Computed values

We ran hybrid DFT (HSE06) on W_Hf in ordered Hf₀.₅Zr₀.₅O₂ in Pc, no. 7 (polar orthorhombic phase, Hf and Zr in alternate (001) planes, charge -1, spin 3/2, about C1 symmetry, nucleus: W with 6 O at 2.06 to 2.21 Å, part of the defect and with the most spin) and found that its net spin on the atom (in its Voronoi cell) is 2.204 electrons, its net s spin on the atom (in its PAW sphere) is 0.118 electrons, its net p spin on the atom (in its PAW sphere) is 0.005 electrons, its net d spin on the atom (in its PAW sphere) is 2.042 electrons and its net f spin on the atom (in its PAW sphere) is 0.002 electrons. When grain boundary diffusion of F along the Σ5 (210)[001] symmetric tilt grain boundary in fcc Ir is calculated with RPBE (remark: the same calculation in r2SCAN missed its lab check), the activation energy including any defect formation (along [001]) is 1.29 eV, the activation energy including any defect formation (along [1-20]) is 1.41 eV, the activation energy in the easiest direction minus the bulk's is -1.52 eV and the activation energy in the easiest direction minus the bulk's, plus the segregation energy is -2.86 eV. We ran HISS + transition-state theory with r2SCAN prefactors on an O vacancy in amorphous In-Zn oxide (In:Zn = 5:1) (mean over sites) (remark: a learned potential made the glass; not checked against measurements; leaves out hops that are too fast for the theory, which lowers the mean) and found that its log10 of the lowest-barrier hop's rate per second (charge +2, the vacancy moves, at 250 °C) is 6.9 and its log10 of the lowest-barrier hop's rate per second (charge +2, the vacancy moves, at 400 °C) is 8.3. When an ordered monolayer of the carboxylic acid C8H8O2 (R-COOH → RCOO* + ½ H2, R = benzyl) on pristine (111) facet of Rh (4.02 molecules per nm², 2 per cell) is calculated with optB88-vdW on rev-vdW-DF2 geometries (remark: this kind of calculation missed its lab check; such changes were mostly too negative; noisy by about 0.05 eV), the change in work function on coating is -1.25 eV. When an O atom (bonded to 1 In and 2 Ga; 3.26 Å from the defect) at an O vacancy (charge 0; the missing O was bonded to 3 In and 1 Ga; nearest metals In at 1.7 Å, In at 2.0 Å, In at 2.4 Å, Ga at 2.4 Å and Ga at 3.4 Å) in amorphous In-Ga oxide (In:Ga = 1:1) is calculated with LAK on r2SCAN geometries (remark: such values missed their lab check; a learned potential made the glass), the quadrupole coupling C_Q of ¹⁷O is 3.24 MHz. When a S_O-Mg_Hf pair in m-hafnia (charge -1, spin 1/2, on the O site with 3 Hf at a mean 2.08 Å, about C1 symmetry) is calculated with PBEsol on HSE06 geometries (remark: this charge is never the stable one), the net spin on all the Hf atoms is 0.06 electrons, the net spin on all the Mg atoms is 0.01 electrons, the net spin on all the O atoms is 0.48 electrons and the net spin on all the S atoms is 0.45 electrons. When F_O in bromellite (beryllia) (net spin 1 μB at charge -2 and 0 μB at charge -3, in a metastable form at charge -3) is calculated with DFT (r2SCAN) (remark: one charge is never the lowest (negative U); such values missed their lab check), the emission width at 0 K (hole capture at charge -3) is 0.70 eV. When Al(N(CH3)2)2(iPr-amd) adsorbed on Al/Cu-terminated η2-CuAl(001) (axes b < c < a) (iPr-amd: N,N'-diisopropylacetamidinate) is calculated with rev-vdW-DF2, the zero-point energy change on adsorption is 0.09 eV, the net Bader charge on the adsorbate is -0.40 e, the work function change on adsorption (one adsorbate per 1.48 nm²) is -1.37 eV and the highest harmonic wavenumber of the adsorbate is 3083 cm-1. We ran HSE06 on r2SCAN geometries on a Ga atom (bonded to 5 O; 2.86 Å from the defect) at interstitial H (charge +1; as a hydroxyl; nearest metals Ga at 2.3 Å, Zn at 2.4 Å, Zn at 2.5 Å, Zn at 2.5 Å and Ga at 2.9 Å) in InGaZnO₄ in a low-density amorphous state at 5.53 g/cm³ (remark: such values missed their lab check; a learned potential made the glass) and found that its quadrupole coupling C_Q of ⁷¹Ga is -18.5 MHz. When the reactant complex of the gas-phase protolysis W((CH3)3CN)2(N(CH3)2)2 + N2H4 → W((CH3)3CN)2(N(CH3)2)(NH2NH) + HN(CH3)2 (singlet) is calculated with ωB97M-V//ωB97X-D3(BJ) (remark: not checked against measurements), the enthalpy at 298 K relative to the separated reactants is -24.5 kJ/mol. When Rh_Zr in zircon-type ZrSiO₄ is calculated with DD-RSH-CAM, the distance from the Rh atom to its nearest neighbour, O (charge +3) is 1.85 Å, the displacement of the Rh atom from the lattice site (charge +3) is 0.52 Å, the distance from the Rh atom to its nearest neighbour, O (charge 0) is 1.92 Å, the displacement of the Rh atom from the lattice site (charge 0) is 0.51 Å, the distance from the Rh atom to its nearest neighbour, O (charge -1) is 1.96 Å and the displacement of the Rh atom from the lattice site (charge -1) is 0.48 Å. When a single W adatom at an A step (with a square microfacet) of Pd(111) is calculated with DFT (PBEsol) (remark: the same calculation in r2SCAN+rVV10 missed its lab check on metal adatoms; the adatom is metastable, as it's lower once it enters or rearranges the surface), the adsorption energy at the step's foot, from the free atom (negative if bound) is -8.062 eV. We ran HSE06 on r2SCAN geometries on heavily boron-doped 3C-SiC (F-43m) with 1.56% silicon-site substitution (7.6×10²⁰ cm⁻³) (periodic array of neutral dopants, at the undoped r2SCAN lattice, no spin-orbit coupling) (remark: not checked against measurements) and found that its Fermi level below the valence band edge (undoped host with as many holes in rigid bands) is 0.099 eV and its density of states at the Fermi level (undoped host with as many holes in rigid bands) is 1e+22 per eV per cm³. We ran rev-vdW-DF2 on CHCCH on Hf/N-terminated HfN(100) (remark: this method missed its lab check) and found that its formation energy (against CH4(g) and H2(g)) is 3.89 eV. When the reaction O-H* + O-Sn(OMe)3* → (O)2Sn(OMe)2* + MeOH (later ligand exchange; following O-H* + Sn(OMe)4 → O-Sn(OMe)3* + MeOH; the grafted Sn is bonded to one O and one OH of the surface) on hydroxylated rutile SnO₂(110) with 4.7 on-top OH and 4.7 bridging OH per square nanometre (1.29 nm² cell) is calculated with RPBE//r2SCAN+rVV10 (remark: r2SCAN+rVV10 missed its lab check on barriers; a lower path may exist; sensitive to the slab's thickness; the starting surface has a lower form), the activation barrier is 0.56 eV, the reverse barrier (from the adsorbed products) is 0.28 eV and the overall barrier (largest rise from any state to a later one, desorption included) is 0.56 eV. We ran G₀W₀@r2SCAN + r2SCAN relaxation energies on Sb_Ga in ordered Ga₀.₂₅Al₀.₇₅P in P4̄3m, no. 215 (an ordered alloy) (remark: not converged with the cell's size; not checked against measurements) and found that its transition level above valence band (+2/+1) is 1.25 eV and its transition level above valence band (+1/0) is 1.73 eV.